Simulation summary

| Crystal | Symmetry | Case | Method | Remark | Result |
|---|---|---|---|---|---|
| orthorhombic CrVO4 | Cmcm | - | r²SCAN+U | without scattering by spins | lattice thermal conductivity along a at 300 K by the Boltzmann equation in r2SCAN+U 29.27 W/(m K); lattice thermal conductivity along b at 300 K by the Boltzmann equation in r2SCAN+U 26.47 W/(m K); lattice thermal conductivity along c at 300 K by the Boltzmann equation in r2SCAN+U 29.07 W/(m K); lattice thermal conductivity in its best direction at 300 K by the Boltzmann equation in r2SCAN+U 29.27 W/(m K); mean lattice thermal conductivity with one isotope of each element at 300 K by the Boltzmann equation in r2SCAN+U 28.42 W/(m K) |
| CuHgSI | Pna2₁ | - | r2SCAN meta-GGA | - | calculated least direct gap 0.91 eV |
| Ba₂InPb | Amm2 | - | r²SCAN+rVV10 | - | ratio of the second-greatest to the greatest of the three principal plasma energies 0.68; share of sunlight that a flat surface absorbs 56 %; transmittance of daylight through a film 200 nm thick 0.00 %; plasmonic quality −ε1/ε2 at 555 nm 0.00; reflectance at 555 nm 47 %; contrast of the reflectance between polarisations at 555 nm 14 points |
| L21 Co₂ZrAl | - | - | r²SCAN+DMFT at 600 K with a fixed double counting | - | daylight transmittance of a metal's 10 nm film by DMFT 22 %; paramagnet's gap in DMFT's optics 0.0 eV; weight of the conductivity under 0.5 eV by DMFT, as a share of the bands' 78 %; absorption coefficient at 5000 nm by DMFT 26.6 per μm; reflectance at 5000 nm by DMFT 86 %; solar absorptance of a flat surface by DMFT 47.7 % |
| Zr4BN3 | Pm-3m | - | r2SCAN meta-GGA | - | logarithmic mean energy of the phonons that couple in r2SCAN 31.1 meV; London penetration depth without defects in r2SCAN 47 nm; coherence length without defects in r2SCAN 111 nm; spread of the superconducting gap over the Fermi surface in r2SCAN 62 %; product of λ and the phonons' mean square energy in r2SCAN 1065 meV² |
| Cs₂Hf₃Se₆ | C2/m | - | r²SCAN+rVV10, from the Fermi surface | - | mean plasma frequency 3.06 eV |
| Pd₄InGe | Pmc2₁ | - | r2SCAN meta-GGA | - | root-mean-square Fermi velocity 5.68 10⁵ m/s; plasma frequency along a 4.36 eV; plasma frequency along b 2.68 eV; plasma frequency along c 3.32 eV |
| SnNbO₄ | Cm | - | HSEsol | - | static dielectric constant 43.1 |
| ordered Mg₀.₂Hg₀.₈Se | I-4 | - | r²SCAN+rVV10 | - | shear modulus 13 GPa; Young's modulus 37 GPa |
| MnNiSi2 | P21 | (100) surface | r2SCAN meta-GGA | - | work function 4.77 eV |
| ordered Mg₀.₇₅Cd₀.₂₅Te | P-43m | - | r2SCAN meta-GGA | - | electronic permittivity 5.49 |
| LaIr2As2 | P4/nmm | - | rev-vdW-DF2 | - | magnetic moment 0.00 μB/atom |
| BaGa₂SiS₆ | P1 | - | DD-RSH-CAM with spin-orbit coupling | - | calculated excess of the least direct gap over the band gap by DD-RSH-CAM 0.14 eV |
| Ga₄SnO₇ | Pmn2₁ | - | r2SCAN meta-GGA | - | formation energy -1.88 eV/atom |
| Cd₃Ti₂O₇ | Cmc2₁ | - | r²SCAN+rVV10 | - | formation energy -2.36 eV/atom |
| Pd2InAl | P4/mmm | - | r²SCAN, for the best-conducting or the mean polarisation | above a zero of ε1 at 2.20 eV that is too damped to count | energy of the lowest plasmon for the best-conducting or the mean polarisation 14.54 eV |
| NaSrLaBr₆ | P3 | - | HSE06 hybrid DFT | - | calculated least direct gap 5.20 eV; density 4.56 g/cm³; energy above competing phases 13 meV/atom |
| CaCr2O(PO4)2 | Pnma | - | Boltzmann equation in r²SCAN+U | - | share of the lattice thermal conductivity that is tunnelling between modes at 300 K by the Boltzmann equation in r2SCAN+U 21.88 %; mean width of the phonons, as a share of their frequency, at 300 K by the Boltzmann equation in r2SCAN+U 2.30 % |
| Sc₃Se₂S | Immm | - | r2SCAN meta-GGA | - | width of the clear window above the lowest plasmon 0.00 eV; width of the hyperbolic range of photon energy 0.17 eV; chroma C* 50; lightness L* 75; redness a* 2; yellowness b* 50 |
| LaInS3 | Pnma | - | r2SCAN meta-GGA | - | magnetic moment 0.00 μB/atom |
| Y5Se4S | R-3m | - | r²SCAN+rVV10 | - | shear modulus 39 GPa; Young's modulus 103 GPa |
| AlTi₂O₅ | Cmcm | - | HSEsol | - | largest atomic moment 0.59 μB; magnetisation 0.00 T; lead of parallel spins over the best other order -6 meV per magnetic atom |
| CaWN₃ | C2/m | - | r²SCAN, averaged at 300 K, over all directions | - | mean hole mass 1.15 mₑ |
| TaO(PO4) | P4/n | - | r2SCAN meta-GGA | without LO-TO splitting | highest zone-center phonon 1181 cm-1 |
| ScGaS₃ | Cmc2₁ | - | Boltzmann equation in r²SCAN+rVV10 | - | share of the lattice thermal conductivity that is tunnelling between modes at 300 K by the Boltzmann equation in r2SCAN 1.66 %; ratio of the best direction's lattice thermal conductivity to the worst's at 300 K by the Boltzmann equation in r2SCAN 8.68; lattice thermal conductivity in its worst direction at 300 K by the Boltzmann equation in r2SCAN 1.54 W/(m K); mean width of the phonons, as a share of their frequency, at 300 K by the Boltzmann equation in r2SCAN 1.53 %; mean lattice thermal conductivity at 300 K by the Boltzmann equation in r2SCAN 7.95 W/(m K) |
| CaC₂O₂N₂ | R3c | wavelength: 1064 | at 1064 nm, r²SCAN carried to HSE06's gap by Miller's rule | - | largest phase-matched effective d at 1064 nm 2.75 pm/V; phase-matched d²/n³ at 1064 nm 1.25 pm²/V²; powder's d at 1064 nm 2.05 pm/V; largest d for like polarisations at 1064 nm 2.97 pm/V |
| AgCuSe2 | C2/m | - | HSE06 hybrid DFT | - | calculated band gap 0.00 eV |
| Zn₃GaAlO₆ | R3m | - | r2SCAN meta-GGA | - | volume 10.7 Å³/atom |
| Li₂CuIn | F-43m | (111) slab | r2SCAN meta-GGA | - | surface energy 0.75 J/m2 |
| ordered Sn₀.₂₅Si₀.₇₅ | Pm-3m | - | r2SCAN meta-GGA | - | formation energy 0.84 eV/atom |
| Sc₆Sb₅Te | C2/m | - | the Boltzmann equation for a metal (on r²SCAN's electron-phonon coupling, with PBEsol's spin-orbit correction) | - | mean free path of electrons at 300 K in r2SCAN, with any correction for spin-orbit coupling 16.9 nm; phonon-limited resistivity at 300 K in r2SCAN, with any correction for spin-orbit coupling 19.42 μΩ cm; resistivity at 300 K of a square wire 8 nm wide in r2SCAN, with any correction for spin-orbit coupling 61.6 μΩ cm; Drude lifetime of the electrons at 300 K in r2SCAN, with any correction for spin-orbit coupling 26.7 fs; ratio of the highest to the lowest resistivity by direction 1.02; phonon-limited resistivity at 300 K along the best direction 19.18 μΩ cm |
| Hg₈Pb₃ | P-1 | (011) slab | r2SCAN meta-GGA | - | surface energy 0.27 J/m2 |